DFT results

- amorphous In-Ga oxide (In:Ga = 1:1), In atom (bonded to 6 O at 2.07 to 2.36 Å), defect-free, quenched sample 8: r²SCAN with semicore states (remark: such values missed their lab check, which had only other elements; a learned potential made the glass) indium-115 quadrupolar coupling C_Q 188 MHz
- amorphous indium gallium zinc oxide with an atomic ratio of In:Ga:Zn = 1:2:1, In atom (bonded to 5 O; 3.27 Å from the defect) at an O vacancy holding one H (charge +1; as H on metal; the missing O was bonded to 1 In and 2 Ga; nearest metals Ga at 1.8 Å, In at 2.3 Å, Zn at 2.8 Å, Zn at 2.8 Å and Zn at 3.1 Å): r2SCAN (remark: such values missed their lab check, which had only other elements; a learned potential made the glass) indium-115 quadrupolar coupling C_Q -277 MHz, ηQ 0.86